Calculated properties

Task: estimate the r2SCAN-D4//PBE0-D3(BJ) result for the gas-phase reaction NbCl5 + HF → NbFCl4 + HCl (remark: not checked against measurements).
Answer: enthalpy change of the reaction at 298 K -29.7 kJ/mol

Q: What does PW6B95-D3(BJ)//ωB97X-D3(BJ) give for the gas-phase ligand exchange SiCl4 + Al(CH3)3 → SiCl3CH3 + Al(CH3)2Cl (remark: not checked against measurements)?
A: The ΔH of reaction at 298 K is -104.0 kJ/mol.

Q: What does PBE0-D3(BJ)//ωB97X-D3(BJ) give for TiBr4 + SiCl2 → Ti(SiBrCl2)Br3 (insertion, gas phase) (remark: the same calculation in ωB97M-V missed its lab check on transition metals' reaction enthalpies)?
A: The ΔH of reaction at 298 K is -88.6 kJ/mol.

Task: estimate the ωB97M-V//ωB97X-D3(BJ) result for the gas-phase reaction Si(CH3)3(NHSi(CH3)3) + SiF(OSiH3)3 → SiF(CH3)3 + Si(CH3)3(NHSi(OSiH3)3) (second reactant: a molecular model of a fluoride; surface modeled: silica) (remark: not checked against measurements).
Answer: ΔH of reaction at 298 K -21.8 kJ/mol, ΔG of reaction at 100 °C and 1 bar -18.5 kJ/mol, ΔG of reaction at 200 °C and 1 bar -17.5 kJ/mol, ΔG of reaction at 300 °C and 1 bar -16.4 kJ/mol and ΔG of reaction at 400 °C and 1 bar -15.3 kJ/mol

Task: estimate the PW6B95-D3(BJ)//ωB97X-D3(BJ) result for the gas-phase reaction Ru(C2H5)Cp(CO)2 + cyclo[OSiH2OSiH2OSiH2] → Ru(OSiH2OSiH2OSiH2CH2CH3)Cp(CO)2 (second reactant: a molecular model of a siloxane ring of three Si; surface modeled: silica) (remark: not checked against measurements).
Answer: ΔH of reaction at 298 K 67.8 kJ/mol

Task: estimate the r2SCAN-D4//ωB97X-D3(BJ) result for the gas-phase protolysis InF3 + HCOOH → In(HCOO)F2 + HF.
Answer: ΔH of reaction at 298 K -63.3 kJ/mol

Task: estimate the PW6B95-D3(BJ)//ωB97X-D3(BJ) result for gas-phase ligand exchange between WF6 and AlH3 to form WHF5 and AlH2F (remark: not checked against measurements).
Answer: ΔH of reaction at 298 K -17.0 kJ/mol

Task: estimate the ωB97M-V//PBE0-D3(BJ) result for the gas-phase reaction Al(CH3CH(CH2)CH3)2Cl → Al(CH3CH(CH2)CH3)Cl + CH3CH(CH2)CH3 (remark: not checked against measurements).
Answer: molar reaction enthalpy at 298 K 339.0 kJ/mol

Task: estimate the PBE0-D3(BJ)//ωB97X-D3(BJ) result for InF3 + SiCl3 → InF2 + SiCl3F (abstraction, gas phase).
Answer: ΔH of reaction at 298 K -212.1 kJ/mol

Q: What does r2SCAN-D4//ωB97X-D3(BJ) give for the gas-phase ligand exchange RhF6 + AlH3 → RhHF5 + AlH2F (remark: not checked against measurements; a species has a lower, rearranged form)?
A: The ΔH of reaction at 298 K is -208.2 kJ/mol.

Q: What does ωB97M-V//PBE0-D3(BJ) give for the gas-phase reaction Sc(Me-amd)Cp2 → ScHCp2 + CH3NC(CH3)NCH2 (Me-amd: N,N'-dimethylacetamidinate) (remark: not checked against measurements)?
A: The molar reaction enthalpy at 298 K is 323.6 kJ/mol.

Q: What does CCSD(T)//PBE0-D3(BJ) give for the gas-phase reaction BH2Br → BHBr + H (remark: not checked against measurements)?
A: The molar reaction enthalpy at 298 K is 435.0 kJ/mol.

Q: What does ωB97M(2)//PBE0-D3(BJ) give for the gas-phase reaction Ir(MeCp)(cod) → Ir(MeCp) + cod (cod: 1,5-cyclooctadiene) (remark: not checked against measurements)?
A: The molar reaction enthalpy at 298 K is 536.9 kJ/mol.

Q: What does ωB97M(2)//PBE0-D3(BJ) give for the gas-phase reaction TiH(OMe)3 → Ti(OMe)2 + MeOH (remark: not checked against measurements)?
A: The enthalpy change of the reaction at 298 K is 267.2 kJ/mol.

Q: What does r2SCAN-D4//PBE0-D3(BJ) give for the gas-phase reaction Ir(iPr-amd)3 + H2O → Ir(OH)(iPr-amd)2 + HiPr-amd (iPr-amd: N,N'-diisopropylacetamidinato) (remark: not checked against measurements)?
A: The enthalpy change of the reaction at 298 K is 97.2 kJ/mol.

Task: estimate the rev-vdW-DF2//PBE0-D3(BJ) result for the gas-phase reaction Sc(acac)3 → Sc(acac)2(CH3) + CH3C(O)CHCO (acac: acetylacetonate) (remark: not checked against measurements).
Answer: molar reaction enthalpy at 298 K 334.1 kJ/mol

Task: estimate the ωB97M(2)//PBE0-D3(BJ) result for the gas-phase reaction In(Me-amd)3 + H2O → In(OH)(Me-amd)2 + HMe-amd (Me-amd: N,N'-dimethylacetamidinato) (remark: not checked against measurements).
Answer: enthalpy change of the reaction at 298 K 35.5 kJ/mol

Q: What does r2SCAN+rVV10//PBE0-D3(BJ) give for the gas-phase reaction CHCOH → CHCO + H?
A: The molar reaction enthalpy at 298 K is 257.9 kJ/mol.

Task: estimate the rev-vdW-DF2//PBE0-D3(BJ) result for the gas-phase reaction Al(CH3CH(CH2)CH3)2(MeCp) → Al(MeCp) + CH3CH(CH3)CH2CH2CH(CH3)CH3 (remark: not checked against measurements).
Answer: molar reaction enthalpy at 298 K 21.0 kJ/mol

Q: What does r2SCAN+rVV10//PBE0-D3(BJ) give for the gas-phase reaction Al(N(CH3)2)2F → AlH(N(CH3)2)F + CH3NCH2 (remark: not checked against measurements)?
A: The molar reaction enthalpy at 298 K is 170.9 kJ/mol.

Q: What does ωB97M(2)//PBE0-D3(BJ) give for the gas-phase reaction RhI3 + NH3 → RhI2(NH2) + HI (remark: not checked against measurements; a ground state's spin is unsure)?
A: The enthalpy change of the reaction at 298 K is 93.4 kJ/mol.

Q: What does r2SCAN+rVV10//PBE0-D3(BJ) give for the gas-phase reaction Al(hfac)(CH3)2 → Al(hfac)(CH2) + CH4 (hfac: hexafluoroacetylacetonate) (remark: not checked against measurements; a ground state's spin is unsure)?
A: The molar reaction enthalpy at 298 K is 218.3 kJ/mol.

Task: estimate the r2SCAN-D4//ωB97X-D3(BJ) result for the gas-phase reaction MoOF4 + C6H5OH → MoO(OC6H5)F3 + HF (second reactant: a molecular model of a phenolic hydroxyl; surface modeled: an oxidised carbon mask, or a resist) (remark: not checked against measurements).
Answer: ΔH of reaction at 298 K -0.4 kJ/mol

Q: What does PBE0-D3(BJ)//ωB97X-D3(BJ) give for the gas-phase insertion MoH2Cp2 + SiF2 → MoH(SiHF2)Cp2 (remark: the same calculation in ωB97M-V missed its lab check on transition metals' reaction enthalpies)?
A: The ΔH of reaction at 298 K is -209.7 kJ/mol.

Q: What does ωB97M(2)//PBE0-D3(BJ) give for the gas-phase reaction AlH2(dmap) → AlH(dmap) + H (dmap: 1-dimethylamino-2-propoxide) (remark: not checked against measurements)?
A: The molar reaction enthalpy at 298 K is 373.3 kJ/mol.

Q: What does RPBE//PBE0-D3(BJ) give for the gas-phase reaction Ru(cymene)(tmm) → Ru(tmm) + cymene (cymene: p-cymene, tmm: trimethylenemethane) (remark: not checked against measurements)?
A: The molar reaction enthalpy at 298 K is 223.1 kJ/mol.

Task: estimate the CCSD(T)//ωB97X-D3(BJ) result for the oxidative addition RhCl3(g) + SiH4(g) → RhH(SiH3)Cl3(g) (remark: the same calculation in ωB97M-V missed its lab check on transition metals' reaction enthalpies; a ground state's spin is unsure; a species has a lower, rearranged form; the bond is only partly broken in the product).
Answer: ΔH of reaction at 298 K -87.7 kJ/mol

Task: estimate the ωB97M-V//ωB97X-D3(BJ) result for the gas-phase silylation RuF5 + Si2H6 → Ru(SiH3)F4 + SiH3F (remark: not checked against measurements; spin-contaminated; a species has a lower, rearranged form; a species is a high-lying doublet, not what would really form).
Answer: ΔH of reaction at 298 K -251.1 kJ/mol, ΔG of reaction at 100 °C and 1 bar -257.2 kJ/mol, ΔG of reaction at 200 °C and 1 bar -258.1 kJ/mol, ΔG of reaction at 300 °C and 1 bar -258.9 kJ/mol and ΔG of reaction at 400 °C and 1 bar -259.5 kJ/mol

Q: What does ωB97M-V//PBE0-D3(BJ) give for the gas-phase reaction SiH3OCH(CH3)2 → CH3CHCH2 + SiH3OH (remark: not checked against measurements)?
A: The molar reaction enthalpy at 298 K is 61.9 kJ/mol.

Task: estimate the ωB97M(2)//PBE0-D3(BJ) result for the gas-phase reaction Ru(iPr-amd)2(CO)2 + H2 → RuH(iPr-amd)(CO)2 + HiPr-amd (iPr-amd: N,N'-diisopropylacetamidinato) (remark: not checked against measurements).
Answer: enthalpy change of the reaction at 298 K 85.7 kJ/mol

Q: What does PBE0-D3(BJ) give for the gas-phase reaction Al(N(CH3)2)Br2 → AlBr2 + N(CH3)2 (remark: not checked against measurements)?
A: The molar reaction enthalpy at 298 K is 361.0 kJ/mol and the ΔrS(298 K, 1 bar) is 192 J/(mol K).

Task: estimate the RPBE//PBE0-D3(BJ) result for the gas-phase reaction CH3CH(CH3)CH3 → CH3C(CH3)CH3 + H (remark: not checked against measurements).
Answer: molar reaction enthalpy at 298 K 365.3 kJ/mol